Simulation summary

an O vacancy holding one H in amorphous InGaZnO4, charge +1, with H bonded to Zn at 1.66 Å, In at 2.00 Å, and 2.69 Å from the nearest O | DFT (r2SCAN) (remark: a learned potential made the glass; this method's wavenumbers just missed their lab check) | highest harmonic wavenumber of H 1574 cm-1 | Bader charge of H -0.47 e
amorphous indium tungsten oxide (In:W = 14:1 in atomic ratio) with interstitial hydrogen, -1 charge state, H–In bond length 1.72 Å, shortest H···O distance 2.22 Å | DFT (r2SCAN) (remark: a learned potential made the glass; this method's wavenumbers just missed their lab check) | highest harmonic wavenumber of H 1774 cm-1 | Bader charge of H -0.36 e
amorphous indium zinc oxide (In:Zn = 5:1 in atomic ratio) with interstitial hydrogen, defect charge -1, H bridging two In at 1.89 and 2.01 Å, H to nearest O 2.62 Å | DFT (r2SCAN) (remark: a learned potential made the glass; this method's wavenumbers just missed their lab check) | highest harmonic wavenumber of H 1479 cm-1 | Bader charge of H -0.49 e
hydrogen interstitial in a-Ga₂O₃, defect charge -1, H bridging two Ga at 1.54 and 1.86 Å, H to nearest O 2.27 Å | DFT (r2SCAN) (remark: a learned potential made the glass; this method's wavenumbers just missed their lab check) | highest harmonic wavenumber of H 2105 cm-1 | Bader charge of H -0.44 e